Q: What does r²SCAN on HSE06 geometries give for a Ti substitutional on Si (Ti$_\text{Si}$) in sinoite (Si$_2$N$_2$O) (charge -2, spin 1, about C1 symmetry, nucleus: Si with 1 O at 1.64 Å and 3 N at 1.64 to 1.75 Å, 3.31 Å from the atom with the most spin) (remark: this charge is never the stable one; the ground state is unsure; the isotropic part lacks core polarization)?
A: The Si-29 contact hyperfine constant is -31.7 MHz and the ²⁹Si anisotropic hyperfine parameter b (with A∥ = a + 2b) is -0.79 MHz.